[DFT-PBEsol] Zr, (111) film, about 10 Å thick, with Hf for the outermost Zr (remark: doubtful): average nearest-neighbour interatomic distance = 3.009 Å
[DFT-PBE] (010) orthorhombic NiPdGeSi surface in Pmn2₁, 17.2 Å film: average nearest-neighbour interatomic distance = 2.386 Å, extent of the slab's atomic coordinates along the surface normal = 16.27 Å, shortest interatomic distance = 2.288 Å
[DFT-PBEsol] (001) monoclinic NbAlO₄ surface, 18.5 Å film: average nearest-neighbour interatomic distance = 1.864 Å, extent of the slab's atomic coordinates along the surface normal = 16.93 Å, shortest interatomic distance = 1.790 Å
[DFT-PBEsol] (100) orthorhombic ordered Sc₀.₅Ga₀.₅N surface in Pmn2₁, 6.7 Å film: average nearest-neighbour interatomic distance = 1.922 Å, extent of the slab's atomic coordinates along the surface normal = 5.219 Å, shortest interatomic distance = 1.858 Å
[DFT-PBEsol] (100) tetragonal MnNaP surface in P4/nmm, 11.1 Å film: average nearest-neighbour interatomic distance = 2.468 Å, extent of the slab's atomic coordinates along the surface normal = 9.609 Å, shortest interatomic distance = 2.233 Å
[r²SCAN+D3(BJ)] α-Sb₂Te₃, 2D slab, 1 layer: average nearest-neighbour interatomic distance = 3.025 Å, thickness d from the bottommost to the topmost atom = 7.376 Å, a = 4.261 Å
[DFT-PBE] MgPb3 in P-6m2, (11-20) surface, 7.0 Å film: average nearest-neighbour interatomic distance = 3.165 Å, extent of the slab's atomic coordinates along the surface normal = 4.770 Å, shortest interatomic distance = 3.110 Å
[DFT-PBE] roquesite (InCuS₂), (110) face, 7.9 Å film: average nearest-neighbour interatomic distance = 2.317 Å, extent of the slab's atomic coordinates along the surface normal = 6.309 Å, shortest interatomic distance = 2.214 Å
[r²SCAN+D3(BJ)] WMoS2Se2 in Cm, sheet, 1 layer: average nearest-neighbour interatomic distance = 2.445 Å, thickness d from the bottommost to the topmost atom = 3.357 Å, a = 3.233 Å, b = 5.602 Å
[DFT-PBE] (110) monoclinic Hf₆C₅ surface in C2/m, 9.4 Å film: average nearest-neighbour interatomic distance = 2.184 Å, extent of the slab's atomic coordinates along the surface normal = 8.344 Å, shortest interatomic distance = 2.103 Å
[PBE+D3(BJ)] orthorhombic BiSbS₂I₂ in Pmn2₁, 2D slab, 1 layer: average nearest-neighbour interatomic distance = 2.757 Å, thickness d from the bottommost to the topmost atom = 6.895 Å, a = 4.100 Å, b = 10.32 Å
[DFT-PBEsol] YInTeSe in R3m, (11-20) surface, 6.3 Å film: average nearest-neighbour interatomic distance = 2.834 Å, extent of the slab's atomic coordinates along the surface normal = 5.204 Å, shortest interatomic distance = 2.725 Å